Sc6AsS5 (C2/m, no. 12); DFT-r2SCAN; magnetization M: 0.0 μB/atom